crystal, case, theory, remark, total energy minus that of the AbBcA BaCcB-stacked structure [meV per unit cell], interlayer separation measured between the facing planes of atoms [Å]
a bilayer of α-In2Se3-type In2S3 (fourfold side up) on α-In2Se3-type In2S3 (fourfold side down) midway between AbBcA BaCcB and AbBcA CbAaC stacking, "at -2% biaxial strain, sites lettered from the bottom, anions in capitals", rev-vdW-DF2, "not checked against measurements; a layer's own planes slip at some shifts, so it may keep its form only by symmetry", 19.36, 3.078